| Crystal | System | Method | Result |
|---|---|---|---|
| wurtzite AlN co-doped with Mg (25% of cation sites) and W (8.33% of cation sites) | stress-free, one quasi-random Al32Mg12W4N48 cell, lowest unconstrained path found for polarization reversal in 48 formula units | r²SCAN+rVV10 | saddle-point volume per cation site 22.62 Å^3; lattice parameter ratio c/a of the transition-state structure 1.557; theoretical band gap (at the transition state) 0.38 eV |
| polar orthorhombic (Pca21) Hf0.75Zr0.25O2 with Mg on 6.25% of the cation sites and compensating vacancies on 3.12% of the O sites | stress-free, one quasi-random Hf23Zr7Mg2O62 cell | DFT (LDA) | orientationally averaged static dielectric constant, clamped cell 21.9; static k value along the long a-axis at fixed strain 19.2; ε_22(0), electronic plus ionic, at fixed strain 22.9; static relative permittivity ε_r along the polar c-axis at constant strain 23.6 |